{"formula": "gas-phase dissociative electron attachment e⁻ + AuMe(PF3) → AuMe⁻ + PF3", "xc": "ωB97M-V//ωB97X-D3(BJ)", "remark": "not checked against measurements", "thermochemical threshold Eth(0 K) [eV]": 0.87}
{"formula": "a-InGaZnO4 cooled at a rate of 3 × 10¹² K/s", "case": "Ga atom (neighbours O at 1.76, 1.79 and 1.81 Å; nearest metal Zn at 3.10 Å; 2.25 Å from the defect) at an O vacancy (charge +2; the missing O was bonded to 1 In and 2 Ga; nearest metals Ga at 2.2 Å, In at 2.5 Å, Ga at 2.7 Å, Ga at 3.2 Å and In at 3.7 Å)", "xc": "HSE06 ΔSCF on r2SCAN geometries", "remark": "not checked against measurements; a learned potential made the glass; includes a lasting rearrangement of the glass; without the cell's charged background, about 0.2 eV higher per unit of positive charge", "EB(Ga 2p) − ⟨EB(Ga 2p, defect-free film)⟩ [eV]": 0.94}
{"formula": "gas-phase elimination of an atomic iodine anion from CoI(CO)2⁻ to leave Co(CO)2", "xc": "ωB97M-V//ωB97X-D3(BJ)", "remark": "not checked against measurements; the double hybrid and the other functionals disagree; unsure, as CCSD(T) disagrees; spin-contaminated", "dissociation energy at 0 K [eV]": 1.46}
{"formula": "the reaction Al(C2H5)3* + RuCl4* → Al(C2H5)3Cl* + RuCl3* on Al-terminated RuAl(100)", "xc": "harmonic transition-state theory on optB88-vdW//rev-vdW-DF2", "remark": "the same calculation in rev-vdW-DF2 missed its lab check on barriers; close to its periodic image, so may depend on the cell's size; only an estimate, as no saddle converged", "log10 k_fwd (s⁻¹ per site, unit coverages) at 200 °C": 9.6, "log10 k_fwd (s⁻¹ per site, unit coverages) at 300 °C": 10.1, "log10 k_fwd (s⁻¹ per site, unit coverages) at 400 °C": 10.5}
{"formula": "reaction Ru(acac)(CO)* → Ru(acac)* + CO* on Ru(0001)", "case": "acac: acetylacetonate", "xc": "rev-vdW-DF2", "remark": "this method missed its lab check", "activation energy (Ea) relative to the adsorbed reactant state [eV]": 0.18}
{"formula": "phosphorus solute at the Σ11[1-10](113) symmetrical tilt grain boundary in face-centered cubic rhodium", "case": "most favorable interstitial site, 1 solute per 0.84 nm² of boundary", "xc": "r2SCAN meta-GGA", "remark": "this method missed its lab check", "energy change on moving the solute from a substitutional site in bulk Rh to the segregation site [eV]": -0.78}
{"formula": "cleavage reaction C2H6(a) → 2 CH3(a) at the Ru/Si-terminated RuSi(110) surface (structure type CsCl)", "xc": "RPBE//rev-vdW-DF2", "remark": "not checked against measurements", "surface reaction energy ΔE, each adsorbate in its own cell [eV]": 1.06}
{"formula": "amorphous Si3N4 with 4.3 NH2 and 4.3 NH per nm²", "case": "MoO2Cl2 adsorbed on a full inhibitor layer of methanesulfonic acid (bound by MeSO3H + NH2* → CH3SO3* + NH3; 3.4 per nm²), less one molecule per cell,, 1.16 nm² cell, gas at 10 Pa", "xc": "transition-state theory on r2SCAN+rVV10", "remark": "not checked against measurements; one patch of a glass that a learned potential made; the slab has a lower form; with estimated vibrations", "log10(θ) at adsorption-desorption equilibrium for the intact molecule, 400 °C, reactions ignored": -6.0}
{"formula": "F-terminated Si(100)-(2×1) (one F per dimer atom)", "case": "etch step (*Si)2(*SiF)CF + HF(g) → (*Si)(*SiF)CHF + *SiF (HF breaking the C-Si back bond; C in place of the reacting Si atom), 1.18 nm² slab model", "xc": "HSE06-D3(BJ)//r2SCAN+rVV10 with a ωB97M-V cluster correction", "remark": "not checked against measurements", "E_ads = E(surface + reactant) − E(surface) − E(reactant) [eV]": -0.35, "E(product) − E(separated reactants) [eV]": -0.92}
{"formula": "hydroxylated m-ZrO2(-111), bridging OH coverage 4.5 nm⁻²", "case": "MoO2Cl2 adsorbed on a full inhibitor layer of acetic acid (bound by AcOH + OH* → C2H3O2* + H2O; 4.5 per nm²), slab cell with a surface area of 1.33 nm²", "xc": "ωB97M-V//r2SCAN+rVV10", "remark": "not checked against measurements; includes a rearrangement of the surface", "ΔE_ads for the molecularly adsorbed state (negative = stable) [eV]": -2.04}
{"formula": "the gas-phase reaction InEt3 + NH3 → InEt2(NH2) + C2H6", "xc": "transition-state theory on PBE0-D3(BJ)", "remark": "not checked against measurements; the barrier from the reactants' complex may be much higher", "log10 of the effective first-order rate constant in s⁻¹ for 100 Pa of coreactant at 200 °C": -3.9, "log10 of the effective first-order rate constant in s⁻¹ for 100 Pa of coreactant at 300 °C": -2.8, "log10 of the effective first-order rate constant in s⁻¹ for 100 Pa of coreactant at 400 °C": -2.0}
{"formula": "tetragonal CuAl2 (copper dialuminide)", "sg": "I4/mcm, tetragonal", "case": "silver replacing aluminum (AgAl)", "xc": "r2SCAN meta-GGA", "ΔV_rel, 192-site supercell [Å^3]": 1.9, "d_min(defect–Al) [Å]": 2.67, "displacement of the Ag defect atom from its site center [Å]": 0.14, "Bader charge of the Ag defect atom [e]": -0.60}
{"formula": "dissociative electron attachment to gas-phase CF3CF=CHF forming CHFCFCF2⁻ + F", "case": "parent molecule: (Z)-1,2,3,3,3-pentafluoropropene", "xc": "CCSD(T)//ωB97X-D3(BJ)", "remark": "not checked against measurements", "thermochemical threshold Eth(0 K) [eV]": 3.68}
{"formula": "amorphous In-Ga oxide (In:Ga = 2:1)", "case": "O atom (bonded to 3 In and 1 Ga; 2.40 Å from the defect) at interstitial H (charge -1; as H on metal; nearest metals In at 1.9 Å, In at 2.0 Å, In at 2.4 Å, Ga at 2.7 Å and Ga at 3.2 Å)", "xc": "HSE06 on r2SCAN geometries", "remark": "such values missed their lab check; a learned potential made the glass; usually not the lowest form at this charge", "¹⁷O QCC (C_Q) [MHz]": -2.09}
{"formula": "gaseous Sn(iPr)(NMe2)", "case": "name: (dimethylamido)(isopropyl)tin", "xc": "ωB97M-V//ωB97X-D3(BJ)", "ΔE for cation relaxation from the neutral equilibrium structure [eV]": -0.38, "ΔE for anion relaxation from the neutral equilibrium structure [eV]": -0.18}
{"formula": "oxygen vacancy in amorphous In–Ga–Zn–O (In:Ga:Zn = 5:1:3)", "case": "sample-averaged value", "xc": "HISS + transition-state theory with r2SCAN prefactors", "remark": "a learned potential made the glass; not checked against measurements", "log10 diffusion coefficient (cm²/s) of the defect with charge +2 at T = 100 °C": -21.6, "log10 diffusion coefficient (cm²/s) of the defect with charge +2 at T = 200 °C": -17.3, "log10 diffusion coefficient (cm²/s) of the defect with charge +2 at T = 300 °C": -14.5, "log10 diffusion coefficient (cm²/s) of the defect with charge +2 at T = 400 °C": -12.6}
{"formula": "polar orthorhombic (space group No. 29) ZrO2 with Sn on 6.25% of cation sites and uncompensated V_O on 1.56% of the O sublattice", "case": "stress-free, one Zr30Sn2O63 SQS, monodomain, 1 = long axis, 3 = polarization direction with fluorite as the nonpolar reference", "xc": "HSE06 hybrid DFT", "remark": "not checked against measurements", "stiffness matrix element C11 [GPa]": 306, "stiffness matrix element C22 [GPa]": 373, "stiffness matrix element C33 [GPa]": 369, "stiffness matrix element C23 [GPa]": 119, "stiffness matrix element C13 [GPa]": 79, "stiffness matrix element C12 [GPa]": 111}
{"formula": "Si2N2O (amorphous)", "case": "one Kr atom, diffusion bottleneck of a single cell, ring with 6 Si, 5 N and 1 O, center 1.72 Å from the nearest atom of the guest-free host, shortest contact d(Kr–Si) = 2.35 Å", "xc": "r2SCAN on r2SCAN+rVV10 geometries", "remark": "not checked against measurements; a learned potential made the glass; bonds of the glass change", "gas permeation barrier, taken as the maximum insertion energy along the easiest path through the glass with respect to the free gas [eV]": 6.80, "energy barrier for diffusion along the easiest path through the glass (highest point minus lowest-energy site) [eV]": 6.04}
{"formula": "electron-impact polar dissociation of Al(OAc) gas to OAc⁻ + Al⁺", "xc": "r2SCAN-D4//ωB97X-D3(BJ)", "remark": "not checked against measurements", "thermochemical threshold Eth(0 K) [eV]": 8.27}
{"formula": "the reaction Al(C2H5)2F* → Al(C2H5)F* + C2H5* on Al/Rh-terminated RhAl(110)", "xc": "r2SCAN+rVV10//rev-vdW-DF2", "remark": "the same calculation in rev-vdW-DF2 missed its lab check", "activation energy (Ea) relative to the adsorbed reactant state [eV]": 0.15, "ETS − E(gas-phase reactant) [eV]": -2.07}
{"formula": "gaseous Al(MeCp)", "case": "name: (methylcyclopentadienyl)aluminium", "xc": "binary-encounter-Bethe (BEB) theory on Hartree-Fock orbitals with an ωB97M-V threshold", "remark": "not checked against measurements", "peak electron-impact TICS [Å²]": 16.8, "peak position of the electron-impact ionization cross section [eV]": 66}
{"formula": "cubic Pt (platinum)", "sg": "Fm-3m, cubic", "case": "three-layer twin on (111), two-interface total", "xc": "RPBE on r2SCAN geometries", "remark": "not checked against measurements", "fault energy per unit area [mJ/m²]": 272}
{"formula": "gaseous SiH2ClI", "case": "name: chloroiodosilane", "xc": "ωB97M-V without VV10//ωB97X-D3(BJ)", "dipole moment [D]": 1.01}
{"formula": "BPSG dielectric containing three boron and two phosphorus atoms per 14 silicon atoms (represented by Si28B6P4O75)", "case": "reaction B-O + HF → B-F + H-O of one molecule with one B-O bond, at one 1.35 Å bond picked for a low product, with the attacked B bonded to 3 O, and the leaving O to 1 B and 1 Si at an angle of 134° to the bond, with the molecule beside it, before it reacts", "xc": "r2SCAN+rVV10", "remark": "the glass is a bond-switching model", "QTAIM charge of the attacked B center [e]": 2.44, "net atomic charge of the leaving O from Bader analysis [e]": -1.61, "Bader effective charge of the F atom originating from the molecule [e]": -0.79, "QTAIM charge of the transferred H atom [e]": 0.75}
{"formula": "Ta", "sg": "Im-3m", "case": "in tension along [210], other stresses relaxed", "xc": "RPBE", "true tensile stress σ at ε = 15% [GPa]": 14.6, "true tensile stress σ at ε = 17.5% [GPa]": 15.3, "true tensile stress σ at ε = 18.8% [GPa]": 14.9, "true tensile stress σ at ε = 20% [GPa]": 13.1}
{"formula": "Mo(CH2CHCH2)Cp(CO)2 adsorbed on Mo(110) precovered with 1.7 CH2CHCH2 per nm²", "case": "1.75 nm² cell", "xc": "rev-vdW-DF2", "remark": "an adsorbed state may be short-lived", "shortest adsorbate-surface Mo-Mo bond length [Å]": 2.65, "shortest C–Mo bond length between adsorbate and surface [Å]": 2.14, "shortest H–Mo bond length between adsorbate and surface [Å]": 2.08, "shortest O–Mo bond length between adsorbate and surface [Å]": 2.10, "C–H bond length in the adsorbate [Å]": 1.14, "d_max(Mo-C) within the adsorbate [Å]": 2.48}
{"formula": "amorphous indium gallium oxide with an atomic In:Ga ratio of 1:1", "case": "Ga atom (bonded to 5 O at 1.87 to 1.99 Å), quenched, defect-free, sample ID 3", "xc": "r2SCAN with semicore states", "remark": "such values missed their lab check; a learned potential made the glass", "C_Q(⁷¹Ga) [MHz]": 12.2}
{"formula": "a-InGaZnO (In:Ga:Zn = 3:1:2)", "case": "O atom (bonded to 2 In and 1 Zn; to 3 In and 1 Zn without the defect; 2.90 Å from the defect) at interstitial H (charge +1; as a hydroxyl; nearest metals In at 2.6 Å, In at 2.7 Å, In at 2.7 Å, Zn at 2.9 Å and Ga at 3.0 Å)", "xc": "r2SCAN meta-GGA", "remark": "not checked against measurements; a learned potential made the glass; the structure isn't a minimum in HSE06; without the cell's charged background, about 0.2 eV higher per unit of positive charge; with the core hole its sign may differ", "initial-state contribution to the O 1s binding energy shift from the average over O atoms in the defect-free film [eV]": -0.08, "initial-state O 1s core-level binding energy shift relative to the same atom in the defect-free structure [eV]": -0.13}
{"formula": "gaseous IrO2I2", "case": "name: diiododioxoiridium", "xc": "PBE0-D3(BJ)//ωB97X-D3(BJ)", "remark": "not checked against measurements", "AIE (cation rearranges) [eV]": 8.81, "EA_adiab [eV]": 3.86}
{"formula": "cyclic surface species cyclo[CH2CH2CH2CH2CH] on the mixed cobalt/silicon-terminated CoSi2(110) face", "xc": "rev-vdW-DF2", "shortest C–Si bond length between adsorbate and surface [Å]": 1.95, "longest C-C bond length in the adsorbate [Å]": 1.55}
{"formula": "w-CoO(0001) with a bridging OH density of 5.7 × 10¹⁴ cm⁻² (Co native oxide model)", "case": "acetylacetone (enol) adsorbed, slab cell with a surface area of 1.40 nm²", "xc": "r2SCAN+rVV10", "remark": "not checked against measurements", "ΔE_ads for the molecularly adsorbed state (negative = stable) [eV]": -0.89}
{"formula": "gas-phase dissociative electron attachment e⁻ + CrO2HEt → CrO2Et⁻ (rearranged) + H", "xc": "B2GP-PLYP-D3(BJ)//ωB97X-D3(BJ)", "remark": "not checked against measurements; the double hybrid and the other functionals disagree", "thermochemical threshold Eth(0 K) [eV]": 1.22}